Simulation summary

PBEsol on rescaled r2SCAN geometries gives F_{i} diffusion in tetragonal niobium trialuminide (I4/mmm, tetragonal) (remark: not checked against measurements; a lower path may have been missed; the barrier differs much at the rougher settings that chose the path) an energy barrier to diffusion parallel to the (001) plane uncorrected for zero-point vibrations of 0.38 eV and a migration energy Em within the (001) plane including r2SCAN ZPE of 0.36 eV.
r2SCAN+rVV10 on rescaled r2SCAN geometries predicts that B migration by the interstitial mechanism in TiSi2 (Fddd) (with a the shortest axis and c the longest) (remark: not checked against measurements; by separate channels that join only at a higher energy) has an energy barrier to diffusion parallel to the (001) plane uncorrected for zero-point vibrations of 1.73 eV and a migration energy Em within the (001) plane including r2SCAN ZPE of 1.69 eV.